Task: estimate the SevenNet-l3i5 (machine-learned potential) result for In1 Y4 Zn3 (R-3m, #166) (under biaxial strain of +1% in the (11-20) plane).
Answer: energy relative to the unstrained cell 1.348 meV/atom and mean in-plane stress, positive in tension 0.881 GPa

Q: What does HSE06 give for Ag1 Al2 Cu1 S4 (I-42m, #121) (at 15 GPa)?
A: The calculated smallest direct gap is 3.243 eV and the hole mass (harmonic mean over directions) is 0.582 m_e.

Q: What does HSE06@PBE give for C2 Si1 Zr1 (P3m1, #156) (under biaxial strain of +1.5% in the (0001) plane)?
A: The calculated smallest direct gap is 1.137 eV.

Q: What does HLE17 give for Al3 As4 Ga2 P1 (Imm2, #44)?
A: The electron effective mass is 0.12 electron masses.